Simulation summary

- BiSeCl [Pnma]: r2SCAN+rVV10 formation enthalpy -0.82 eV per atom
- CuMnSe2 [#111]: r2SCAN formation enthalpy -0.52 eV per atom